[LDA] Ni5Ga2Sb (No. 139) (remark: doubtful: the average over energy may be far from the value at the Fermi level itself, and can even change the other way): average DOS within approximately ±0.2 eV of the Fermi level = 0.543 states/eV per atom
[MACE-MPA-0 (machine-learned potential)] LaCrAs2 (R-3m), (11-20) surface, 6.0 Å film: specific surface energy = 0.95 J m⁻²
[vdW-DF2] NbCo4Pt (No. 216), neutral Pt on the Co site, 24-atom cell, μ_i = μ_i(pure element) (remark: doubtful: it includes the strain energy of another functional's geometry): E_form = 0.77 eV
[PBEsol] VSnO2 (No. 166), (11-20) facet, 7.6-Å-thick slab (remark: doubtful: the cells may be in different spin or electronic states, so their differences needn't come from the stated change): total magnetic moment per atom = 0.20 Bohr magnetons per atom
[MS0] Ga6PAs4Sb (No. 25), Te dopant on an As site (site 3 of 4), 1 in every 8 substituted (remark: doubtful): substitution energy = 1.07 eV
[HSE06] Ta2Nb5 (No. 139), (110) facet, 11.6-Å-thick slab: calculated bandgap = 0.00 eV
[r2SCAN] ScZrIn (No. 194), (10-10) facet, 8.6-Å-thick slab: average nearest-neighbour interatomic distance = 2.893 Å, vertical distance between the film's topmost and bottommost nuclei = 7.281 Å, min. internuclear distance = 2.874 Å
[BEEF-vdW] RhPdZnAl (No. 99), (110) facet, 10.7-Å-thick slab (remark: doubtful: it includes the strain energy of another functional's geometry): specific surface energy = 1.47 J m⁻²
[PBEsol] BaCoF6 (No. 166), (11-20) facet, 10.9-Å-thick slab: average DOS within approximately ±0.2 eV of the Fermi level = 0.863 states/eV per atom, spin polarization near the Fermi level = -99.96 %, highest spin moment of any atom = 0.805 Bohr magnetons
[HSE06] NaAcPb2Se3S (No. 44): mixing energy relative to NaAcPb2S4 and NaAcPb2Se4 in the I-4m2 structure = 0.379 meV per atom
[r2SCAN] Pb7SnS6Se2 (P2/m), neutral Pb vacancy (site 5 of 5), 32-atom cell: average outward movement of the atoms coordinating the defect site = 0.047 Å, displacement d_max of the most displaced host atom = 0.165 Å
[PBEsol] Au4Ag3Al (P4/mmm), (110) surface, 10.5 Å film: E_vac − E_F = 4.68 eV